Computed values

Formula, System, Functional, Remark, Result
"Ti(NMe2)4 adsorbed on GaN(0001), with NH2 on three in four of the top Ga atoms and NH3 on the rest", "coverage 0.95 per nm², intact", ωB97M-V//r2SCAN+rVV10, not checked against measurements; the slab has an unscreened polarization field, "E_slab+ads − E_slab − E_ads,free -0.78 eV"
adsorbate-free Ir(111), "band of the bend of CH bonded to two C, Ir and Ru (the 3rd highest in wavenumber of 3 such; 2 modes per cell) at the reacting site after the step Ru(EtCp)2 → C14H17Ru* + H* (Ru(EtCp)2 dissociates at a C-H bond of an ethyl's CH3), 1.0 nm² cell", rev-vdW-DF2, not checked against measurements; the product may have lower forms, absolute IR intensity A per cell (E-field perpendicular to the surface) 120 km/mol
aqueous HF plus HCl cleavage of the Si-O bond at Si(OH)2-O in the strained SiO2 ring model Si(OH)2O(SiH2O), "3 further explicit waters, etchant at 1 mol/L, its parts already together, associative path", ωB97M-V/SMD//B3LYP-D4, this method missed its lab check; the change with temperature is unreliable, Gibbs free energy barrier at 80 °C (largest rise from the reactants or any preceding minimum) 37.4 kJ mol⁻¹; base-10 logarithm of the per-bond Eyring rate in s⁻¹ at 80 °C and a pre-associated etchant concentration of 1 mol L⁻¹ 7.3
bare AlN(10-10) surface, "reaction H2O(g) → OH* + H* (dissociative adsorption; OH goes to the Al atom and H to the N atom) at two top atoms that face each other across a trough (bare Al and bare N), 1.23 nm² cell", r2SCAN+rVV10, -, bond distance of the new O-Al bond in the product state 1.75 Å; bond distance of the new H-N bond in the product state 1.03 Å